- OH-terminated amorphous Ta₂O₅ (4.7 OH nm⁻²), etch step *Ta + *OH + HF(g) → *Ta-F + H2O(g) (HF turning OH into H2O), initial Ta coordination: O at 1.90, O at 1.90, O at 1.90, O at 2.04, O at 2.09, O at 2.10 Å, lateral cell area 1.27 nm²: RPBE//r²SCAN+rVV10 (remark: not checked against measurements; one patch of a glass that a learned potential made; the surface is metastable, as it has a lower form) reaction energy (from the separated reactants to the separated products) 0.37 eV, reaction energy (from the separated reactants to the separated products, at the best site found) -0.61 eV, reaction energy (from the separated reactants to the adsorbed products, before desorption) -0.20 eV
- reaction SiC(CH3)(CHC(CH3)(O))(O)* → acac* + Si* on Rh(100), acac: acetylacetonate: optB88-vdW//rev-vdW-DF2 (remark: not checked against measurements) reaction energy (each species adsorbed separately) -1.47 eV
- reaction Cu(CF3C(O)CC(CF3)O)(cod)* → Cu(cod)* + CF3C(O)CC(CF3)O* on Al/Cu-terminated θ-CuAl2(101), cod: 1,5-cyclooctadiene: optB88-vdW//rev-vdW-DF2 (remark: this method puts whole depositions too far uphill) reaction energy (each species adsorbed separately) -0.84 eV
- dissociation of adsorbed H₂O₂ into 2 adsorbed OH on Co(0001): RPBE//rev-vdW-DF2 (remark: not checked against measurements) reaction energy (each species adsorbed separately) -3.54 eV
- reaction Hf(CpH)(NH2)Cl2* → Hf(CpH)Cl2* + NH2* on Hf/N-terminated HfN(100): r²SCAN+rVV10//rev-vdW-DF2 (remark: this method puts whole depositions too far uphill) reaction energy (each species adsorbed separately) 0.49 eV
- WO₂Cl₂* → WO₂Cl* + Cl* on O-precovered, Si-terminated tetragonal WSi₂(112) (12.9 O/nm²), A = 1.24 nm²: rev-vdW-DF2 (remark: this method puts whole depositions too far uphill; the surface itself rearranges; an adsorbed state may be short-lived; it may split as it lands; the layer rearranges into a higher form than its reference, and a lower one may exist; may include a further rebuilding of the surface) reaction energy (each species adsorbed separately) -1.10 eV
- RuAl(110) with 4.0 Cl per nm² on its terrace, etch step *RuCl2 + *Cl → RuCl3(g) (the Ru is an adatom, and takes Cl from the terrace), 1.00 nm² cell: RPBE//r²SCAN+rVV10 (remark: not checked against measurements; its electronic state is in doubt; r2SCAN+rVV10's magnetism here may be an artefact; the open-shell product is less sure) reaction energy (to the separated products) 3.29 eV, desorption energy of the gaseous product 2.54 eV, desorption energy of the gaseous product (from its lowest adsorbed form found) 2.84 eV
- decomposition of surface-bound MoF₆ to surface-bound MoF₅ and F on Mo(110) already carrying 10.7 F adatoms per nm², A = 1.12 nm²: RPBE//rev-vdW-DF2 (remark: this method puts whole depositions too far uphill; the layer rearranges into a higher form than its reference, and a lower one may exist; an adsorbed state may be short-lived; it may split as it lands; the layer has a lower arrangement that the search missed) reaction energy (each species adsorbed separately) -0.47 eV